compound  space group  system  method  remark  result
wurtzite GaN  P63mc  Sc on Ga's site next to interstitial N, charge +2, Cs symmetry, local vibrational mode: the 2nd highest of 3, in a phonon gap  PBEsol at r2SCAN's lattice  its lab check passed, but had no case like this  wave number within the harmonic approximation 463 1/cm
bare Ru(0001)  -  loss peak (mostly the C-O stretch of O bonded to C and Ru) in the infrared difference spectrum (after less before, reacting groups only, field normal to the surface, 20 cm-1 line width) of the step W(CO)5* → W(CO)4* + CO* (earlier: W(CO)6 dissociates at its bond to CO), 1.0 nm² cell  r2SCAN+rVV10  such values missed their lab check in r2SCAN+rVV10; the product may have lower forms  wave number (harmonic) 1564 1/cm
ferroelectric orthorhombic hafnium oxide  -  Ti_Hf–O_i, charge +2, at a 3-fold site of O, C1 symmetry, local vibrational mode: the highest of 2, mainly a stretch of O-O  r2SCAN  its lab check passed, but had no case like this  wave number within the harmonic approximation 913 1/cm; harmonic mode frequency ω (¹⁸O/¹⁸O defect instead of ¹⁶O/¹⁶O) 888 1/cm; harmonic wavenumber after ¹⁶O → ¹⁸O isotope substitution at an O site 1.46 Å from the defect O atom 890 1/cm
α-cristobalite SiO2(101) with 4.9 single silanols per nm²  -  band of the Si-O stretch of OH bonded to Si (mixed with the motion of the slab's own bonds; bend of OH bonded to Si; the higher in wavenumber of 2 such; 2 modes per cell) at the reacting site after the step O-HfBr3* + H2O → O-HfBr2(OH)* + HBr (earlier: HfBr4 binds at O-H and loses Br as HBr), 1.6 nm² cell  rev-vdW-DF2  such values missed their lab check in r2SCAN+rVV10; the product may have lower forms  intensity-weighted mean harmonic frequency 929 1/cm
4H-SiC  P63mc  P on Si's site next to a vacancy of Si, 4H polytype, charge -1, Cs symmetry, local vibrational mode: the highest of 2, mainly a stretch of C-P  r2SCAN  -  wave number within the harmonic approximation 1026 1/cm; harmonic frequency with ¹³C replacing one ¹²C atom 1.70 Å from the defect's P 997 1/cm
molybdenite (molybdenum disulfide)  P6_3/mmc  N_S–Se_S, 2H polytype, at the measured lattice, charge 0, C1 symmetry, local vibrational mode: the highest of 4  r2SCAN  -  wave number within the harmonic approximation 599 1/cm; harmonic LVM frequency (defect nitrogen as ¹⁵N instead of ¹⁴N) 581 1/cm
(0001)-oriented α-Al2O3 with a hydroxylated surface (15.3 bridging OH sites/nm²)  -  band of the O-H stretch of OH bonded to two Al (3 modes per cell) at the reacting site after the step O-H* + (O)2MoF4* → (O)3MoF3* + HF (earlier: MoF6 binds at O-H and loses F as HF, then the grafted group loses F as HF to another O-H), computational cell 1.4 nm² in area  rev-vdW-DF2  such values missed their lab check in r2SCAN+rVV10; the product may have lower forms  intensity-weighted mean harmonic frequency 3675 1/cm
(0001)-oriented β-Si3N4 with 6.0 NH2 and 6.0 NH surface species per nm²  -  band of the symmetric C-H stretch of CH2 bonded to C and Ru (2 modes per cell) at the reacting site after the step Ru(dmbd)(CO)3 → Ru(dmbd)(CO)2* + CO (dmbd = 2,3-dimethylbutadiene), computational cell 1.5 nm² in area  PBEsol  such values missed their lab check in r2SCAN+rVV10; the product may have lower forms  intensity-weighted mean harmonic frequency 3009 1/cm
hydroxylated m-ZrO2(001) surface at a bridging OH coverage of 7.5 nm⁻²  -  band of the antisymmetric Zr-O stretch of OH bonded to two Zr (2 modes per cell) at the reacting site after the step O-H* + HfCl4 → O-HfCl3* + HCl, computational cell 1.1 nm² in area  PBEsol  such values missed their lab check in r2SCAN+rVV10; the product may have lower forms; less sure, as it couples to atoms that were held  intensity-weighted mean harmonic frequency 521 1/cm
(001)-oriented monoclinic WO3 with a bare surface  -  band of the W-O stretch of O bonded to Hf and W (one mode per cell) at the reacting site after the step HfCl4 → HfCl3* + Cl*, computational cell 1.1 nm² in area  PBEsol  such values missed their lab check in r2SCAN+rVV10; the product may have lower forms  wave number (harmonic) 789 1/cm
zinc-blende GaAs  F-43m  As on Ga's site next to O on As's site, charge +1, C3v symmetry, local vibrational mode: the only one, 2-fold degenerate  HSE06 at r2SCAN's lattice  -  harmonic wavenumber for a supercell of 64 lattice sites with single-k-point sampling 423 1/cm
amorphous InGaZnO4 slab bearing 6.9 OH per square nanometer of surface  -  band of the O-H stretch of hydrogen-bonded OH bonded to Ga and In (one mode per cell) at the reacting site before the step O-GaMe2* + H2O → O-GaMe(OH)* + CH4 (earlier: GaMe3 binds at O-H and loses Me as CH4), computational cell 1.2 nm² in area  rev-vdW-DF2  such values missed their lab check in r2SCAN+rVV10; one small patch, and a learned potential made the glass  wave number (harmonic) 3260 1/cm